According to r2SCAN, B substituting for Si adjacent to B substituting for Si in 4H-SiC (4H polytype, charge 0, C1 symmetry, local vibrational mode: the 2nd highest of 4, mostly of atoms other than the defect's B and B, in a phonon gap) (remark: its lab check passed, but had no case like this) has an isotopic shift of the harmonic frequency on replacing both ¹¹B atoms of the defect with ¹⁰B of 0.7 1/cm.

According to r²SCAN+rVV10//rev-vdW-DF2, the reaction Ru(cymene)(chd)* + O* → Ru(cyclo[C(CH(CH2)(CH3))CHCHC(CH3)CHCH])(chd)* + OH* on Ru(10-15) precovered with 5.9 O per nm² (1.69 nm² cell, chd: 1,3-cyclohexadiene, cymene: p-cymene) (remark: the same calculation in rev-vdW-DF2 missed its lab check on clean surfaces' barriers; the layer rearranges into a higher form than its reference, and a lower one may exist; an adsorbate's ring lies on the surface, and has nearly left its metal; an adsorbed state may be short-lived; it may split as it lands; the barrier may be far too high, as the path may not begin at the reactant's lowest pose; the search may have missed a lower arrangement of the layer) has a reaction barrier referenced to the separately adsorbed reactants of 1.67 eV.

At the PBEsol level, diffusion of the interstitial H along the coincidence interface of NiAl(110) with N-terminated wurtzite AlN(000-1) (matched at 8:11 surface cells, rotated by 12.4°, AlN strained by 3.7% and -2.7%) (remark: the same calculation in r2SCAN missed its lab check; an idealized interface) shows a segregation energy referenced to the identical defect in bulk NiAl (negative values favor segregation) of -0.81 eV.

At the r²SCAN-D4/SMD//B3LYP-D4 level, the aqueous cleavage of the Ge-Si bond of GeH2(SiH3)-SiH3 (a cluster model of SiGe) by water (4 further explicit waters, in pure water, direct path with no adduct) (remark: this method missed its lab check; a structure keeps a stray imaginary mode) shows a Gibbs energy of the first transition state relative to the separated reactants (2 Ge-O bonds form and Ge-Si breaks, 25 °C) of 199.5 kJ/mol.

At the PBEsol ΔSCF on HSE06 geometries level, an N atom (bonded to 2 Si at 1.73 to 1.74 Å and 1 Ga at 1.88 Å; 0.0 Å from the defect's centre; 1.1 Å into the amorphous Si3N4 from the interface at the metal face (0001) of Al0.25Ga0.75N) at an N dangling bond (backed by two Si and one Ga) (charge -1; 1.1 Å into the amorphous Si3N4 from the interface at the metal face (0001) of Al0.25Ga0.75N) in a stack of slab of Al₀.₂₅Ga₀.₇₅N with Si₃N₄-covered polar faces (remark: atoms' shifts narrowly missed their lab check; one small model of the interface) shows a N 1s core-level shift relative to the same atom in the defect-free structure of -2.13 eV, an initial-state component of the N 1s CLS vs. the same atom in the defect-free cell of -1.91 eV and a N 1s ΔBE, final-state part (with defect minus without, same atom) of -0.22 eV.

According to LAK ΔSCF on r²SCAN geometries, an In atom (with a share of the trapped electrons; neighbours O at 2.11, 2.12, 2.21, 2.48 and 2.48 Å; nearest metal In at 3.02 Å; 4.49 Å from the defect) at an O vacancy holding one H (charge -1; as H on metal; the missing O was bonded to 2 In, 1 Ga and 1 Zn; nearest metals Zn at 1.8 Å, Ga at 2.0 Å, In at 2.2 Å, In at 2.6 Å and In at 3.3 Å) in amorphous In-Ga-Zn-O (In:Ga:Zn = 3:2:1) (remark: not checked against measurements; a learned potential made the glass; it may ionize in a larger cell; metals trap two of the electrons, and in HSE06 such forms are almost never as stable as charge +1; includes a lasting rearrangement of the glass; without the cell's charged background, about 0.2 eV higher per unit of positive charge) has an In 3d chemical shift in binding energy, referenced to the average of all In sites in the defect-free film of -0.60 eV.

At the r2SCAN level, Cu substituting for Ga adjacent to Si substituting for Ga in GaAs (gallium arsenide) (most stable configuration of each charge state) shows a (-1/0) CTL above the VBM of 0.21 eV, a pressure derivative of the (0/-1) level position above the valence-band maximum of 0 meV/GPa and a pressure coefficient of the depth of the (0/-1) charge transition level below the conduction band edge of 111 meV/GPa.

At the DD-RSH-CAM level, Ta substituting for Zn in cubic ordered Mg₀.₂₅Zn₀.₇₅Se (space group P4̄3m) (alloy with an ordered atomic arrangement) shows a Ta–Se nearest-neighbour bond length for charge +3 of 2.41 Å, a Ta off-site displacement, q = +3 of 0.01 Å, a Ta–Se nearest-neighbour bond length for charge +2 of 2.45 Å, a Ta off-site displacement, q = +2 of 0.01 Å, a Ta–Se nearest-neighbour bond length for charge +1 of 2.53 Å and a Ta off-site displacement, q = +1 of 0.00 Å.